Calculated properties

At the r2SCAN+rVV10 level, InVF3 (Pm-3m) shows a largest atomic moment of 2.24 μB, a magnetisation of 0.00 T and a lead of parallel spins over the best other order of -42 meV per magnetic atom.
At the r2SCAN+U level, alpha-manganese molybdate shows a largest atomic moment of 4.16 μB, a magnetisation of 0.00 T and a lead of parallel spins over the best other order of -4 meV per magnetic atom.